PBEsol+DMFT at 600 K run on Fe₅O₈ in P4₃2₁2, no. 96, double counting: following, bands: pbesol, kelvin: 600 finished: share of the density of states projected onto magnetic ions at the poorer edge of that gap = 13 %